{"formula": "the reaction cyclo[CCH2CH2CH(O)CHCH2CH2CH]* → cyclo[CCH(O)CH2CH2CCHCH2CH2]* + H* on Rh(211)", "xc": "rev-vdW-DF2", "remark": "this method missed its lab check", "E_a from the adsorbed reactant [eV]": 0.28}
{"formula": "the reaction cyclo[C(CH2CH3)(SiH2)CHCHCHCH]* → (EtCp)* + SiH2* on Ni/Si-terminated NiSi(111)", "xc": "RPBE//rev-vdW-DF2", "remark": "a lower path, on which other bonds change too, may exist", "E_a from the adsorbed reactant [eV]": 0.73}